DFT results

compound  symmetry  case  theory  result
Fe2CoNiB4  #25  1/1 superlattice  DFT (PBEsol)  volumetric mass density 7.361 g/cm3; mean NN distance 1.956 Å; lattice parameter a 2.830 Å; b 3.003 Å; lattice constant c 7.233 Å; mean bond length at the Co site for 7-fold coordination 2.091 Å
TaSiC2  #186  -  DFT (PBEsol)  E_form 0.1 eV per atom
PdCo4  #12  -  MACE-MPA-0 (machine-learned potential)  mean atomic volume 12 Å³/atom
GaSe  -  sheet, two layers, turned 180°, Se over Se  HSE06 hybrid DFT  EA 3.5 eV
ZrSe2  #164  -  PBE+D3(BJ)  mean atomic volume 24 Å³/atom
MoTe2  -  2D sheet, untwisted bilayer, Te facing a hollow of the other layer  HSE06@PBE  calculated energy band gap 1.4 eV
cubic Laves phase SrPd2  #227  -  r2SCAN meta-GGA  E_form -0.7 eV per atom
Bi2S3  -  2D sheet, two monolayers in the same orientation, sulfur above bismuth  DFT-LDA  E_vac − E_VBM 6.4 eV
W3Re  #10  -  PW91  E_form 0.0 eV per atom
Ga2AlInSb4  #25  3/3 superlattice  RPBE  calculated energy band gap 0.0 eV
Si3H  -  sheet, two layers, turned 180°, H over a hollow  DFT-LDA  E_vac − E_VBM 4.7 eV
InAlAsSb  #25  -  PET-OMAD-S (machine-learned potential)  mean atomic volume 28 Å³/atom